Simulation summary

When Y_In in InAs is calculated with DD-RSH-CAM, the distance between Y and its nearest neighbor As in the 0 charge state is 2.71 Å and the off-center displacement of Y (charge state 0) is 0.15 Å.